Simulation summary

Sr3Ge2O7 in I4/mmm / r2SCAN / theoretical density 5.897 g/cm3 / mean nearest-neighbor separation 2.071 Å / cell parameter a 3.829 Å / cell parameter along the c axis 19.98 Å / Ge-site bond length averaged over the 6 nearest neighbours 1.911 Å
ordered Cs3Ta0.5Nb0.5Te4 in P-43m / r2SCAN / theoretical density 4.408 g/cm3 / mean nearest-neighbor separation 3.055 Å / cell parameter a 9.237 Å / mean distance between the Te site and its first-shell neighbors 2.626 Å
CrNbO3 in R-3 / LDA / density of states within about 0.2 eV of the Fermi energy 0.449 states/eV per atom / near-E_F spin polarization 15.47 % / largest atomic spin magnetic moment 2.201 μB
ordered TlBr0.8I0.2 in C2/m / HSE06 / computed E_g 2.84 eV
Mn2B in I4/mcm, at 2 GPa / PBEsol / computed E_g 0.00 eV; vs experiment: Mn2B (phase not stated) at ambient pressure: band gap 0 eV (a metal, no gap)
Pb4Sn3Te7 in R3m / SevenNet-0 (machine-learned potential) / elastic constant C44 35.58 GPa / Hill-averaged Poisson ratio 0.266 / speed of sound (longitudinal, polycrystalline) 3.082 km s⁻¹ / aggregate shear-wave velocity V_S 1.742 km s⁻¹ / Θ_D (elastic) 177.5 K
Al5InP2As4 in P3m1 / r2SCAN / orientationally averaged effective hole mass (harmonic average) 0.313 m_0 / median optical transition energy 4.841 eV
Y4AsP2Se in P2/m / r2SCAN / bulk modulus 87 GPa